Within hybrid DFT (HSE06), (Li, Si)-codoped w-AlN with Li on 4.17% and Si on 8.33% of cation sites (relaxed lattice parameters and positions (zero stress), one Al42Si4Li2N48 SQS, no configurational averaging) (remark: the same calculation in r2SCAN+rVV10 missed its lab check) is found to have an ε_∞,⊥ of 4.14 and an ε_∞,∥ of 4.31.
Within DFT (PBEsol), w-AlN:Nd with Nd at 25% of cation sites (relaxed lattice parameters and positions (zero stress), one Al36Nd12N48 SQS, no configurational averaging) (remark: the same calculation in r2SCAN+rVV10 missed its lab check) is found to have an ε_∞,⊥ of 5.97 and an ε_∞,∥ of 6.00.
Within DFT (r2SCAN), w-GaN:Sc with Sc at 41.7% of cation sites ((0001) thin film under 0% biaxial strain, one quasirandom Ga28Sc20N48 supercell) (remark: the same calculation in r2SCAN+rVV10 missed its lab check) is found to have an ε_∞,⊥ of 5.80 and an ε_∞,∥ of 5.99.
(Li, Al)-codoped w-ZnO with Li on 16.7% and Al on 16.7% of cation sites (relaxed lattice parameters and positions (zero stress), one Zn32Li8Al8O48 SQS, no configurational averaging) was studied in DFT (PBEsol) (remark: the same calculation in r2SCAN+rVV10 missed its lab check), where its ε_∞,⊥ equals 4.17 and its ε_∞,∥ equals 4.28.